Simulation summary

* WMo4N5 (space group P-6m2), O substituting for N (site 3 of 3), 1 in 20: DFT (r2SCAN) DOS near EF (about ±0.4 eV) 0.521 states/eV per atom
* WRu5Si4 (space group P4/mmm), Pd substituting for Ru (8-fold site), 10% Pd: r2SCAN+SOC DOS near EF (about ±0.4 eV) 0.331 states/eV per atom
* CaZn11 (space group I41/amd), Ag substituting for Zn (site 1 of 3), 1 in 22: r2SCAN-L DOS near EF (about ±0.4 eV) 0.208 states/eV per atom
* Pd₃PtSr₂ (space group R3̄m, No. 166), Ga_Pt defect, 1-in-4 replacement: r2SCAN+rVV10 DOS near EF (about ±0.4 eV) 0.422 states/eV per atom